DFT results

[PBEsol on HSE06 geometries] baddeleyite-type hafnia, Zr–La defect pair (ZrHf–LaHf), charge 0, spin 1/2, about C1 symmetry, nucleus: Hf with 7 O at 2.03 to 2.22 Å, 3.12 Å from the atom with the most spin: Voronoi atomic spin population ρ = -0.003 electrons